the F + Ni system (two neutral atoms in free space) (lowest-energy electronic solution found, head-on encounter, energy as E_CM) was studied in scalar-relativistic CCSD(T) (remark: not checked against measurements), where its minimum approach distance at an energy of 1 eV equals 1.299 Å, its minimum approach distance at an energy of 3 eV equals 1.253 Å, its minimum approach distance at an energy of 10 eV equals 1.147 Å, its minimum approach distance at an energy of 30 eV equals 0.992 Å, its minimum approach distance at an energy of 100 eV equals 0.772 Å and its minimum approach distance at an energy of 300 eV equals 0.572 Å.

Within scalar-relativistic LDA, the Zn + Se system (two neutral atoms in free space) (lowest-energy electronic solution found, head-on encounter, energy as E_CM) (remark: not checked against measurements) is found to have a minimum approach distance at an energy of 1 eV of 1.693 Å, a minimum approach distance at an energy of 3 eV of 1.612 Å, a minimum approach distance at an energy of 10 eV of 1.450 Å, a minimum approach distance at an energy of 30 eV of 1.245 Å, a minimum approach distance at an energy of 100 eV of 1.000 Å and a minimum approach distance at an energy of 300 eV of 0.796 Å.

Within scalar-relativistic MP2, an isolated pair of neutral Mg and Tc atoms (lowest electronic state found, head-on collision, by centre-of-mass energy) (remark: not checked against measurements) is found to have a minimum approach distance at an energy of 1 eV of 2.148 Å, a minimum approach distance at an energy of 3 eV of 1.836 Å, a minimum approach distance at an energy of 10 eV of 1.543 Å, a minimum approach distance at an energy of 30 eV of 1.272 Å, a minimum approach distance at an energy of 1000 eV of 0.503 Å and a minimum approach distance at an energy of 3000 eV of 0.3321 Å.

Within scalar-relativistic LDA, an isolated pair of neutral Co and W atoms (lowest electronic state found, head-on collision, by centre-of-mass energy) (remark: not checked against measurements; lacks spin-orbit coupling, which matters here) is found to have a minimum approach distance at an energy of 1 eV of 1.531 Å, a minimum approach distance at an energy of 3 eV of 1.487 Å, a minimum approach distance at an energy of 10 eV of 1.386 Å, a minimum approach distance at an energy of 30 eV of 1.241 Å and a minimum approach distance at an energy of 100 eV of 1.040 Å.

the Al + Co system (two neutral atoms in free space) (lowest-energy electronic solution found, head-on encounter, energy as E_CM) was studied in scalar-relativistic r2SCAN (remark: not checked against measurements), where its minimum approach distance at an energy of 300 eV equals 0.659 Å, its minimum approach distance at an energy of 1000 eV equals 0.4421 Å and its minimum approach distance at an energy of 3000 eV equals 0.2927 Å.

Within scalar-relativistic ωB97M-V, an isolated pair of neutral As and Sr atoms (lowest electronic state found, head-on collision, by centre-of-mass energy) (remark: not checked against measurements) is found to have a minimum approach distance at an energy of 1000 eV of 0.617 Å and a minimum approach distance at an energy of 3000 eV of 0.4337 Å.

Within scalar-relativistic Hartree-Fock, the Al + Pt system (two neutral atoms in free space) (lowest-energy electronic solution found, head-on encounter, energy as E_CM) (remark: not checked against measurements; lacks spin-orbit coupling, which matters here) is found to have a minimum approach distance at an energy of 1 eV of 1.776 Å, a minimum approach distance at an energy of 3 eV of 1.681 Å, a minimum approach distance at an energy of 10 eV of 1.507 Å, a minimum approach distance at an energy of 30 eV of 1.295 Å and a minimum approach distance at an energy of 100 eV of 1.037 Å.

Within scalar-relativistic PBE0, an isolated pair of neutral As and Rh atoms (lowest electronic state found, head-on collision, by centre-of-mass energy) (remark: not checked against measurements) is found to have a minimum approach distance at an energy of 1000 eV of 0.629 Å and a minimum approach distance at an energy of 3000 eV of 0.4555 Å.

Within scalar-relativistic CCSD(T), an isolated pair of neutral Cu and Xe atoms (lowest electronic state found, head-on collision, by centre-of-mass energy) (remark: not checked against measurements) is found to have a minimum approach distance at an energy of 1 eV of 2.144 Å, a minimum approach distance at an energy of 3 eV of 1.909 Å, a minimum approach distance at an energy of 10 eV of 1.641 Å, a minimum approach distance at an energy of 30 eV of 1.385 Å and a minimum approach distance at an energy of 100 eV of 1.108 Å.

Within scalar-relativistic Hartree-Fock, an isolated pair of neutral Zr and In atoms (lowest electronic state found, head-on collision, by centre-of-mass energy) (remark: not checked against measurements) is found to have a minimum approach distance at an energy of 1 eV of 2.320 Å, a minimum approach distance at an energy of 3 eV of 2.138 Å, a minimum approach distance at an energy of 10 eV of 1.853 Å, a minimum approach distance at an energy of 30 eV of 1.538 Å, a minimum approach distance at an energy of 100 eV of 1.206 Å and a minimum approach distance at an energy of 300 eV of 0.938 Å.

the Cs + Pb system (two neutral atoms in free space) (lowest-energy electronic solution found, head-on encounter, energy as E_CM) was studied in scalar-relativistic MP2 (remark: not checked against measurements; lacks spin-orbit coupling, which matters here), where its minimum approach distance at an energy of 1 eV equals 2.571 Å, its minimum approach distance at an energy of 3 eV equals 2.335 Å, its minimum approach distance at an energy of 10 eV equals 2.010 Å, its minimum approach distance at an energy of 30 eV equals 1.690 Å and its minimum approach distance at an energy of 100 eV equals 1.345 Å.

the N + Na system (two neutral atoms in free space) (lowest-energy electronic solution found, head-on encounter, energy as E_CM) was studied in scalar-relativistic Hartree-Fock (remark: not checked against measurements), where its minimum approach distance at an energy of 1000 eV equals 0.2776 Å and its minimum approach distance at an energy of 3000 eV equals 0.1525 Å.